## potassium hexafluorobismuthate (P312)
HSE06 results
min. optical phonon freq. at Γ (imag. as negative): 40.32 cm⁻¹

## Ba2Rh2Zn (R-3m)
SevenNet-0 (machine-learned potential) results
remark: doubtful: it relaxed to a cell whose proportions differ from the given one's by over 8%
min. optical phonon freq. at Γ (imag. as negative): 32.70 cm⁻¹

## ordered Cd0.25Zn0.75S (R3m), 0.5 GPa
Stillinger-Weber (force field) results
min. optical phonon freq. at Γ (imag. as negative): 60.75 cm⁻¹

## Ca2SnTe3 (Immm), -2% uniaxial strain parallel to [010]
PBEsol results
min. optical phonon freq. at Γ (imag. as negative): 53.22 cm⁻¹

## SrIrCuZn (R3m), -0.5% uniaxial strain parallel to [1-100]
PBEsol results
min. optical phonon freq. at Γ (imag. as negative): 63.96 cm⁻¹

## ZrCr2Mn (F-43m)
HISS results
min. optical phonon freq. at Γ (imag. as negative): 212.7 cm⁻¹

## Sr2InO3F (P4/nmm), fixed Ba2InO3F cell
HISS results
min. optical phonon freq. at Γ (imag. as negative): -74.99 cm⁻¹

## MgYIr2Ga2 (P-3m1), (0001) biaxial strain, ε_∥ = +2%, ε_⊥ = 0
MACE-MPA-0 (machine-learned potential) results
min. optical phonon freq. at Γ (imag. as negative): 53.75 cm⁻¹

## hafnium monosulfide (I41md)
r²SCAN results
min. optical phonon freq. at Γ (imag. as negative): 124.1 cm⁻¹

## Mg2NiAu4 (I4/mmm)
PET-OMat-S (machine-learned potential) results
min. optical phonon freq. at Γ (imag. as negative): 15.85 cm⁻¹

## Na2AgCl3 (Immm), under biaxial strain of +1% in the (001) plane
PBEsol results
min. optical phonon freq. at Γ (imag. as negative): 50.66 cm⁻¹

## Sr3Ca3CoCu2Al3 (Cm)
PET-OMat-S (machine-learned potential) results
min. optical phonon freq. at Γ (imag. as negative): 67.01 cm⁻¹

## TiTaMoRu (P4mm)
SevenNet-l3i5 (machine-learned potential) results
min. optical phonon freq. at Γ (imag. as negative): 99.18 cm⁻¹

## WGe (P4/nmm)
LDA results
min. optical phonon freq. at Γ (imag. as negative): 143.2 cm⁻¹

## Ta2RuN (P-6m2)
PET-OMat-S (machine-learned potential) results
min. optical phonon freq. at Γ (imag. as negative): 82.65 cm⁻¹

## Cd2STe (R-3m), at 2 GPa
r2SCAN+rVV10 results
min. optical phonon freq. at Γ (imag. as negative): 65.85 cm⁻¹